r²SCAN predicts that InAs (indium monoarsenide) in F-43m (compressed along the [100] axis, cell otherwise free to relax) has a distance between the In-As neighbours that the load stretches most (at 0% compressive strain) of 2.646 Å, a distance between the In-As neighbours that the load stretches most (at 0.8% compressive strain) of 2.644 Å, a distance between the In-As neighbours that the load stretches most (at 2% compressive strain) of 2.641 Å, a distance between the In-As neighbours that the load stretches most (at 4% compressive strain) of 2.637 Å, a distance between the In-As neighbours that the load stretches most (at 6% compressive strain) of 2.635 Å and a distance between the In-As neighbours that the load stretches most (at 8% compressive strain) of 2.633 Å.